Calculated properties

NaLi4NBr2 in R-3m was studied in PBEsol, where its volume equals 16.3 Å³/atom.
ZrCu2Sn2 in I4/mmm was studied in LDA, where its volume equals 18.1 Å³/atom.
Al4LaY in F-43m was studied in PBEsol, where its volume equals 20.9 Å³/atom.
Within r2SCAN, BaLaS2F in P4/nmm (biaxial ε∥ = -1%, (100) plane) is found to have a volume of 25.8 Å³/atom.
B3P2Sb in P3m1 (biaxial ε∥ = +1%, (0001) plane) was studied in PBEsol, where its volume equals 13.8 Å³/atom.
Within r2SCAN, KB2NbO6 in R-3 is found to have a volume of 12.5 Å³/atom.
YInS3 in Cm was studied in PET-OMat-S+D3(BJ) (machine-learned potential), where its volume equals 24.9 Å³/atom.
AgIrS2 in P-3m1 was studied in HISS, where its volume equals 17.5 Å³/atom.
ZnHgC4N4Se3S in P1 was studied in MACE-MPA-0 (machine-learned potential) (remark: doubtful: it relaxed to a cell whose proportions differ from the given one's by over 8%), where its volume equals 25.0 Å³/atom.
Within PET-MAD-S 1.6 (machine-learned potential), In4NAs3 in P3m1 is found to have a volume of 24.9 Å³/atom.
YAlPAs in P3m1 was studied in LDA, where its volume equals 25.9 Å³/atom.
In4NP2As in Pm was studied in r2SCAN+rVV10, where its volume equals 23.2 Å³/atom.